compound  system  functional  remark  result
t-HfO2 (100) slab in vacuum (P42/nmc, 8 cation layers)  indexed on a 3.6 × 3.6 × 5.2 Å cell, with 1 HF taken up on each face per 37 Å² cell  one-shot HSE06 on r2SCAN+rVV10 orbitals and geometries  not checked against measurements; it may have no barrier to the lower form; sensitive to the arrangement of H; only metastable; the k-mesh can miss a band edge  electron affinity from the bulk CBM, averaged over both surfaces 1.99 eV
a free-standing (110) film of 8 cation layers cut from polar orthorhombic (Pca21) Hf0.5Zr0.5O2  polar axis c, Hf and Zr in alternate planes, with 4 H2O taken up on each face per 37 Å² cell  one-shot HSE06 on r2SCAN+rVV10 orbitals and geometries  not checked against measurements; some molecules are loosely bound and turn easily; sensitive to the arrangement of H; the k-mesh can miss a band edge  electron affinity from the bulk CBM, averaged over both surfaces 1.71 eV
a free-standing (101) film of 8 cation layers cut from non-polar orthorhombic (Pbcn) ZrO2  indexed on a 5.0 × 5.6 × 5.2 Å cell, with 2 H2O taken up on each face per 41 Å² cell  one-shot HSE06 on r2SCAN+rVV10 orbitals and geometries  not checked against measurements; the Pbcn crystal isn't quite a minimum; it may have no barrier to the lower form; sensitive to the arrangement of H; only metastable; the k-mesh can miss a band edge  electron affinity from the bulk CBM, averaged over both surfaces 1.48 eV
self-standing TiO2(001) film of 6 cationic layers derived from the bulk brookite structure  indexed on a 9.2 × 5.4 × 5.1 Å cell, with 3 H2O taken up on each face per 50 Å² cell  r2SCAN+rVV10  not checked against measurements; sensitive to the arrangement of H; the k-mesh can miss a band edge  electron affinity from the bulk CBM, averaged over both surfaces 4.19 eV
free-standing (10-10) film of 4 cation layers cut from hexagonal (P-3m1) La2O3  indexed on a 3.9 × 3.9 × 6.1 Å cell, bare  one-shot HSE06 on r2SCAN+rVV10 orbitals and geometries  not checked against measurements; it may have no barrier to the lower form; only metastable; the k-mesh can miss a band edge  electron affinity (E_vac − bulk E_C), higher-E_vac face 0.84 eV; electron affinity from the bulk CBM at the surface with the lower vacuum level 0.81 eV